First-principles data

Q: What does HSE06 give for the Va<sub>Al</sub>-Zn<sub>Al</sub> complex in AlN (in its lowest form at each charge) (remark: the spin is unsure; not checked against measurements)?
A: The relaxation volume for q = -1, E<sub>F</sub> at the VBM is 8.1 Å3, the ΔV<sub>rel</sub> (q = -1, E<sub>F</sub> = E<sub>C</sub>) is 1.1 Å3, the ∂E^f/∂ε<sub>biax</sub>, (001) plane, tensile ε > 0, q = -1, E<sub>F</sub> = VBM is -263 meV/%, the strain derivative of the defect formation energy for uniaxial stress along [100] (tensile strain positive), charge state -1, E<sub>F</sub> at the VBM, minimum over defect orientations is -97 meV/% and the max. dE_f/dε over orientations (uniaxial stress ∥ [100], tensile ε > 0, q = -1, E<sub>F</sub> = E<sub>VBM</sub>) is -91 meV/%.

Q: What does rev-vdW-DF2 give for the band of the O-H stretch of weakly hydrogen-bonded OH bonded to Si (the lower in wavenumber of 2 such; one mode per cell) at the reacting site before the step O-HfI3* + H → O-HfI2* + HI (earlier: HfI4 binds at O-H and loses I as HI) on (101) surface of α-cristobalite SiO<sub>2</sub> with 4.9 Q³ silanols/nm² (1.6 nm² cell) (remark: not checked against measurements)?
A: The absolute IR intensity A per cell (E-field perpendicular to the surface) is 130 km/mol.

Task: estimate the harmonic transition-state theory on RPBE//rev-vdW-DF2 result for the reaction Cu(P(CH3)3)(acac)* → Cu(acac)* + P(CH3)3* on Al-terminated θ-CuAl2(001) precovered with 1.6 acac per nm² (1.83 nm² cell, acac: acetylacetonate) (remark: the surface itself rearranges; an adsorbed state may be short-lived; it may split as it lands; the saddle has no imaginary mode on a rigid slab; may be too fast, as any rise to the separated fragments isn't counted).
Answer: log10 of the forward rate constant in s⁻¹ at 200 °C 2.3, log10 of the forward rate constant in s⁻¹ at 300 °C 4.1 and log10 of the forward rate constant in s⁻¹ at 400 °C 5.3

Task: estimate the RPBE on r2SCAN+rVV10 geometries result for a short-circuited Pt(111)/wurtzite AlN(0001)/Pt(111) capacitor (8 cation planes thick, fcc Pt strained to fit the film, abrupt single-domain model, with 1/3 H added for each outermost cation at its top interface, polarized away from the top interface) (remark: not checked against measurements; an electrode reconstructed; an electrode reconstructed in the reference capacitor; includes any change in the interface's reconstruction).
Answer: H uptake energy of the interface relative to the stoichiometric interface and H<sub>2</sub> at 0 K, uncorrected -0.81 eV per H added

Q: What does LAK on r2SCAN geometries give for an O atom (bonded to 1 In and 2 Zn; 2.51 Å from the defect) at interstitial H (charge -1; as H on metal; nearest metals Ga at 1.7 Å, In at 1.9 Å, In at 2.3 Å, Zn at 3.2 Å and Ga at 3.5 Å) in amorphous In-Ga-Zn oxide (In:Ga:Zn = 3:1:2) (remark: such values missed their lab check; a learned potential made the glass; usually not the lowest form at this charge)?
A: The ¹⁷O quadrupolar coupling constant C_Q is 4.11 MHz.

Q: What does HSE06 on r2SCAN geometries give for an O atom (bonded to 3 Ga; 2.62 Å from the defect) at an O vacancy holding one H (charge -1; as H on metal; the missing O was bonded to 2 Ga and 1 Zn; nearest metals Ga at 1.6 Å, Zn at 1.8 Å, Ga at 3.1 Å, Zn at 3.4 Å and Ga at 3.5 Å) in amorphous Ga-Zn-O with Ga:Zn = 2:1 (remark: such values missed their lab check; a learned potential made the glass; metals trap two of the electrons)?
A: The ¹⁷O quadrupolar coupling constant C_Q is 4.79 MHz.

Task: estimate the RPBE on r2SCAN geometries result for migration of the iron interstitial in Ti<sub>2</sub>AlC (space group P6<sub>3</sub>/mmc) (remark: not checked against measurements).
Answer: E<sub>m</sub> in the (001) plane 0.32 eV, upper bound on the migration barrier for three-dimensional diffusion 4.59 eV and highest saddle-point energy along the Fe diffusion path relative to bulk Fe 1.58 eV

Q: What does r2SCAN+rVV10 on rescaled rev-vdW-DF2 geometries give for inward F diffusion at Mo(111) (1.9 F atoms/nm², from its most stable site up to 2.15 Å deep to that 2.15 to 4.3 Å deep) (remark: not checked against measurements)?
A: The overall activation energy (no ZPE) is 0.74 eV.

Q: What does r²SCAN give for the Va<sub>S</sub>-Ti<sub>Mo</sub> complex in molybdenite (MoS<sub>2</sub>) (space group P6<sub>3</sub>/mmc) (2H polytype, at the measured lattice, charge 0, atom: Ti with 5 S at 2.32 to 2.39 Å, part of the defect) (remark: the ground state's spin is unsure)?
A: The ground-state partial charge on titanium from Bader analysis is 1.57 e.

Q: What does harmonic transition-state theory on rev-vdW-DF2 give for the reaction Hf(HN(CH3)2)(N(CH3)2)(NH2)(Cp)* → Hf(N(CH3)2)(NH2)(Cp)* + HN(CH3)2* on Hf/N-terminated HfN(100) (remark: this method missed its lab check on barriers; the barrier may be far too high, as the path may not begin at the reactant's lowest pose; no saddle, as the path falls straight to the products)?
A: The log10 of the forward rate constant in s⁻¹ at 200 °C is 7.9, the log10 of the forward rate constant in s⁻¹ at 300 °C is 8.9, the log10 of the forward rate constant in s⁻¹ at 400 °C is 9.6 and the lg(k<sub>rev</sub>/s⁻¹) at 300 °C, site-normalised, unit coverages is 1.9.

Task: estimate the BEEF-vdW on rev-vdW-DF2 geometries result for an ordered monolayer of the carboxylic acid C11H5F17O2 (R-COOH → RCOO* + ½ H2, R = 1H,1H,2H,2H-perfluorodecyl) on clean (110) facet of RuAl (remark: this kind of calculation missed its lab check; r2SCAN+rVV10's magnetism here may be an artefact).
Answer: molecular areal density of lowest energy per molecule (candidates 2.28, 2.66 and 3.19) 2.66 molecules/nm²

Q: What does HSE06 on r2SCAN geometries give for an O atom (bonded to 3 Ga; 2.55 Å from the defect) at an O vacancy holding one H (charge -1; as H on metal; the missing O was bonded to 3 Ga; nearest metals Ga at 1.6 Å, Ga at 1.9 Å, Ga at 2.1 Å, Ga at 3.2 Å and Ga at 3.4 Å) in amorphous Ga2O3 (remark: such values missed their lab check; a learned potential made the glass; metals trap two of the electrons)?
A: The ¹⁷O quadrupolar coupling constant C_Q is 6.08 MHz.